Simulation summary

Compound & Space group & Case & Theory & Result \\
\hline
C6H16Cu2N2O12 & P-1 & at 1.5 GPa & r2SCAN+D3(BJ) & lattice parameter b 7.145 angstrom; ρ 2.288 g/cm³; mean nearest-neighbour (NN) spacing 1.137 angstrom; shortest O–neighbor distance in the first coordination shell 0.975 angstrom; longest O bond length in the first coordination shell 1.280 angstrom \\
CdSbO2F & P21/m & uniaxial [010] strain of +2% & HSE06+D3 & electron effective mass 1.96 m_0 \\